As2Cs3Na6O12Sb in I222, applied [010]–[001] shear of +4.5%
functional: DFT-PBEsol
remark: doubtful
direction-averaged hole mass mh (harmonic mean): 2.168 m0

vanadium nickel selenide VNi3Se4 in P-43m
functional: DFT-PBEsol
computed band gap: 0.00 eV

C10H8I2N2Pt in C2/c, at 2 GPa
functional: HSE06+D3
remark: doubtful
direction-averaged hole mass mh (harmonic mean): 2.163 m0

In3Al2GaN5Sb in Cm
functional: DFT-PBEsol
remark: doubtful
DOS near EF (about ±0.4 eV): 0.193 states/eV per atom

Ga3O7P in R3m
functional: DFT-r2SCAN
density: 4.789 g/cm³
average nearest-neighbor distance: 1.712 Å
lattice parameter a: 7.917 Å
unit cell dimension c: 6.748 Å
mean distance between the gallium site and the 5 closest atoms: 1.936 Å
expt.: density 4.843 g/cm³ (trigonal, calculated from X-ray cell), a = 7.897, c = 6.757 Å (single crystal, 293 K, single-crystal XRD)

C7Ge8Si in P3m1
functional: DFT-r2SCAN
computed band gap: 0.00 eV

Ca8Co in Fm-3m
functional: DFT-PBEsol
incompressibility: 19 GPa

MgLa2CoO6 in R-3, +0.8% uniaxial strain along [0001]
functional: SOGGA11
net spin moment: 0.10 μB/atom